DFT results

| Crystal | Space group | System | measured | Method | Remark | Result |
|---|---|---|---|---|---|---|
| Sb6S4Te5 | - | sheet | - | rev-vdW-DF2 | doubtful | electron affinity (EA) 4.5 eV |
| triclinic ordered Si0.5Ge0.5 | P1 | neutral missing silicon atom (site 1 of 7), 28-atom cell, Ge-rich | - | DFT-PBEsol | doubtful: a label or description may not fit the structure that was computed | E_f 2.6 eV |
| Zn2In3 | - | (100)-cut slab, about 11 Å thick, with Al for the outermost In | - | hybrid DFT (HSE06) | - | calculated energy gap 0.0 eV |
| Ir2Rh7 | P-31m | Fe substituting for Ir, 1 in 6 | - | DFT (r2SCAN) | - | density of states within about 0.4 eV of the Fermi energy 1.201 states/eV per atom; electron spin polarization in an energy window around EF 5.89 %; cell spin magnetic moment 2.71 Bohr magnetons; maximum spin magnetic moment on a single atom 3.293 Bohr magnetons |
| tetragonal AgHg2GaSe4 | I-42m | bismuth-on-mercury substitution, 1 in 8 | - | revTPSS | doubtful: it includes the strain energy of another functional's geometry | ΔE_sub 0.8 eV |
| orthorhombic SrSn4 | Cmcm | (110) surface plane, 13.7 Å film | - | DFT-PBEsol | - | work function 3.4 eV |
| orthorhombic ordered Ta0.375Nb0.625P | Amm2 | tungsten-on-niobium substitution (site 3 of 4), 1 in 10 | - | DFT (r2SCAN) | - | ΔE_sub 1.2 eV |
| monoclinic calcium peroxide | C2/c | (010) surface plane, 8.9 Å film | - | DFT (r2SCAN) | - | electron affinity (EA) 1.1 eV |
| tetragonal BaIrSnGe | P4/nmm | (100) surface plane, 6.3 Å film | - | r²SCAN+D3(BJ) | - | calculated energy gap 0.0 eV |
| hexagonal Sc2HfB6 | P6/mmm | (10-10) surface plane, 18.8 Å film | - | DFT-PBEsol | - | density of states within about 0.2 eV of the Fermi energy 0.286 states/eV per atom |
| trigonal In2AlGa5As6Sb2 | P3m1 | far pair | - | SevenNet-l3i5 (machine-learned potential) | - | energy of the pair relative to the two isolated defects -0.217 eV |
| Hf3TiAs4 | P3m1 | (11-20) surface, 5.6 Å film | - | hybrid DFT (HSE06) | doubtful: it includes the strain energy of another functional's geometry | surface energy σ 1.6 J/m^2 |
| Rb2CdSn | Cmcm | - | - | LAK | doubtful: it includes the strain energy of another functional's geometry | formation energy -0.3 eV atom⁻¹ |
| A15 Mo3Sn | Pm-3n | In substituting for Sn, 1 in 8 | - | MACE-MPA-0 (machine-learned potential) | - | ΔE_sub 0.4 eV |
| TlF3 | Pnma | (100) surface, 8.8 Å film | - | hybrid DFT (HSE06) | - | electron affinity (EA) 6.9 eV |
| kaolinite (H4Al2Si2O9) | - | 2D sheet, 1 layer | - | HSEsol | doubtful | electron affinity (EA) 3.8 eV |
| Fe3Sn | - | (10-10)-cut slab, about 9 Å thick, with Pb for the outermost Sn | - | DFT-PBEsol | - | work function 4.4 eV |
| trigonal SrInAlGe2 | P3m1 | - | - | DFT-PBEsol | - | formation energy -0.3 eV atom⁻¹ |
| tetragonal V4WRu | P4/mmm | (110) surface plane, 8.4 Å film | - | DFT (r2SCAN) | - | density of states within about 0.2 eV of the Fermi energy 0.956 states/eV per atom |
| orthorhombic dimolybdenum carbide | Pnnm | (110) surface plane, 10.4 Å film | - | hybrid DFT (HSE06) | doubtful: it includes the strain energy of another functional's geometry | surface energy σ 3.0 J/m^2 |
| rhombohedral BiGaO3 | R-3 | - | - | hybrid DFT (HSE06) | doubtful: it relaxed to a cell whose proportions differ from the given one's by over 8% | formation energy -1.5 eV atom⁻¹ |
| cubic BaF2 | Fm-3m | (110) surface, 10.9 Å film | - | DFT (r2SCAN) | - | electron affinity (EA) 0.3 eV |
| tetragonal Ru2AlSi | P4/mmm | - | - | hybrid DFT (HSE06) | - | density of states within about 0.4 eV of the Fermi energy 0.284 states/eV per atom |
| trigonal In5AlAs4Sb2 | P3m1 | tin-on-indium substitution (site 2 of 5), 1 in 15 | - | r²SCAN+SOC | doubtful: it includes the strain energy of another functional's geometry | ΔE_sub 1.1 eV |
| monoclinic LaIn2BiTe4 | P2/m | tin-on-bismuth substitution, 1 in 4 | - | DFT (r2SCAN) | - | calculated electronic gap between occupied and empty levels 0.000 eV |
| PdHg | P213 | (001) surface, 5.2 Å film | - | HSEsol+SOC | doubtful: it includes the strain energy of another functional's geometry | surface energy σ 0.9 J/m^2 |
| hexagonal Mg3Pd | P6_3/mmc | (11-20) surface plane, 4.6 Å film | - | r²SCAN+SOC | doubtful: it includes the strain energy of another functional's geometry | surface energy σ 0.8 J/m^2 |
| monoclinic MnRuP4 | P2/m | - | - | vdW-DF-cx | - | net spin moment 0.2 μB/atom |
| rutile tin dioxide | - | (101) surface plane, 5.3 Å film | - | PBEsol+D3(BJ) | doubtful: it includes the strain energy of another functional's geometry | surface energy σ 1.9 J/m^2 |
| orthorhombic copper zinc silicon sulfide | Pmn2_1 | - | band gap = 2.94 eV (orthorhombic, wurtzite-derived) | r²SCAN+D3(BJ) | - | calculated largest eigenvalue gap in the neighborhood of the Fermi level 1.736 eV; calculated electronic gap between occupied and empty levels 1.736 eV |
| rhombohedral Bi3Se4 | R-3m | iodine-on-selenium substitution (6-fold site), 1 in 16 | - | rMS-RPBEl | doubtful: it includes the strain energy of another functional's geometry | ΔE_sub 1.2 eV |
| Re2SSe3 | P-1 | - | - | PET-MAD-S 1.6+D3(BJ) (machine-learned potential) | - | formation energy -0.5 eV atom⁻¹ |